At the r2SCAN+rVV10 level, the band of the Si-Cl stretch of Cl bonded to Si (mixed with the motion of the slab's own bonds; one mode per cell) at the reacting site before the step Cl* + H* → HCl(g) (with both atoms from the first of two neighbouring top atoms that aren't dimerised (SiH-Cl and GeH-H); each site atom also has an outer H) on otherwise H-terminated Si(001)-2×1 (2.4 nm² cell) (remark: not checked against measurements; this method's intensities are noisy on Si and Ge, and weak ones by twofold or more) shows an IR band intensity per simulation cell (electric field along the surface normal) of 24 km/mol.